r2SCAN+U predicts that Zn3MnFe8O16 [P-4m2] has a theoretical density of 5.21 g/cm^3 and a signed distance to the hull of all other phases (positive above) of 0 meV/atom. r2SCAN+rVV10 gives tetragonal Cu2BeSnS4 [I-42m] a theoretical density of 4.39 g/cm^3, a signed distance to the hull of all other phases (positive above) of 25 meV/atom and an E_coh of 4.11 eV/atom. DFT (r2SCAN) gives monoclinic ZnBeGe2N4 [Pc] a theoretical density of 5.59 g/cm^3, a signed distance to the hull of all other phases (positive above) of 23 meV/atom and an E_coh of 4.55 eV/atom. r2SCAN+U gives Ni2SiO4 spinel a theoretical density of 5.32 g/cm^3 and a signed distance to the hull of all other phases (positive above) of -7 meV/atom. Measurements on it find a density of 5.346 g/cm³ (spinel, from X-ray cell). r2SCAN+U predicts that monoclinic TiV3O9 [C2/m] has a theoretical density of 3.69 g/cm^3 and a signed distance to the hull of all other phases (positive above) of 28 meV/atom. r2SCAN+rVV10 predicts that monoclinic Ca3NBr3 [P21/m] has a theoretical density of 3.65 g/cm^3, a signed distance to the hull of all other phases (positive above) of 22 meV/atom and an E_coh of 4.19 eV/atom. DFT (r2SCAN) gives triclinic Ni7PdSi8 [P-1] a theoretical density of 6.27 g/cm^3, a signed distance to the hull of all other phases (positive above) of 21 meV/atom, an E_coh of 5.09 eV/atom and a density of states at the Fermi level of 0.27 per eV per atom. DFT (r2SCAN) predicts that monoclinic Li5TaO5 [C2/m] has a theoretical density of 4.60 g/cm^3, a signed distance to the hull of all other phases (positive above) of 4 meV/atom and an E_coh of 5.24 eV/atom. r2SCAN+rVV10 gives rhombohedral Bi8S3 [R-3m] a theoretical density of 8.67 g/cm^3, a signed distance to the hull of all other phases (positive above) of 37 meV/atom, an E_coh of 2.86 eV/atom and a density of states at the Fermi level of 0.06 per eV per atom. OFR2 predicts that rhombohedral Co3Ga3Ge [R-3m] has a theoretical density of 8.48 g/cm^3 and a density of states at the Fermi level of 0.44 per eV per atom. r2SCAN+U gives K2NiF4-type Sr2CrO4 a theoretical density of 5.29 g/cm^3 and a signed distance to the hull of all other phases (positive above) of 8 meV/atom. DFT (r2SCAN) predicts that monoclinic CsAlS2 [C2/c] has a theoretical density of 2.97 g/cm^3, a signed distance to the hull of all other phases (positive above) of -79 meV/atom and an E_coh of 4.10 eV/atom. DFT (r2SCAN) predicts that tetragonal ZnSiN2 [I-42d] has a theoretical density of 4.93 g/cm^3, a signed distance to the hull of all other phases (positive above) of 7 meV/atom and an E_coh of 4.89 eV/atom. DFT (r2SCAN) gives orthorhombic GdCo2B6 [Immm] a theoretical density of 7.10 g/cm^3, a signed distance to the hull of all other phases (positive above) of 43 meV/atom, an E_coh of 6.07 eV/atom and a density of states at the Fermi level of 0.28 per eV per atom. DFT (r2SCAN) predicts that SrCa3Hf4O12 [Pm] has a theoretical density of 7.14 g/cm^3, a signed distance to the hull of all other phases (positive above) of 8 meV/atom and an E_coh of 7.02 eV/atom. DFT (r2SCAN) gives orthorhombic Sc4SeS3 [Cmmm] a theoretical density of 4.01 g/cm^3, a signed distance to the hull of all other phases (positive above) of 32 meV/atom, an E_coh of 5.48 eV/atom and a density of states at the Fermi level of 0.46 per eV per atom. DFT (r2SCAN) predicts that orthorhombic Al2Te2Se [Imm2] has a theoretical density of 4.21 g/cm^3, a signed distance to the hull of all other phases (positive above) of 28 meV/atom and an E_coh of 3.54 eV/atom. DFT (r2SCAN) gives tetragonal Cr5BeB4 [P4/m] a theoretical density of 6.12 g/cm^3, a signed distance to the hull of all other phases (positive above) of 16 meV/atom, an E_coh of 4.96 eV/atom and a density of states at the Fermi level of 0.26 per eV per atom. DFT (r2SCAN) predicts that orthorhombic KFe2GeN [Cmcm] has a theoretical density of 4.93 g/cm^3, a signed distance to the hull of all other phases (positive above) of 226 meV/atom, an E_coh of 3.73 eV/atom and a density of states at the Fermi level of 0.46 per eV per atom. r2SCAN+rVV10 gives cubic K3AsSe3 [P213] a theoretical density of 3.19 g/cm^3, a signed distance to the hull of all other phases (positive above) of -49 meV/atom and an E_coh of 3.06 eV/atom. r2SCAN+U gives SrNi4O8 [R-3m] a theoretical density of 4.50 g/cm^3 and a signed distance to the hull of all other phases (positive above) of 38 meV/atom. DFT (r2SCAN) gives rhombohedral LiAgF2 [R-3m] a theoretical density of 5.35 g/cm^3, a signed distance to the hull of all other phases (positive above) of 28 meV/atom and an E_coh of 3.69 eV/atom. DFT (r2SCAN) predicts that orthorhombic Al5O3N3 [Pmm2] has a theoretical density of 3.01 g/cm^3, a signed distance to the hull of all other phases (positive above) of 117 meV/atom and an E_coh of 5.99 eV/atom. DFT (r2SCAN) predicts that orthorhombic Ca3Zr2O7 [Cmcm] has a theoretical density of 4.20 g/cm^3, a signed distance to the hull of all other phases (positive above) of 61 meV/atom and an E_coh of 6.60 eV/atom.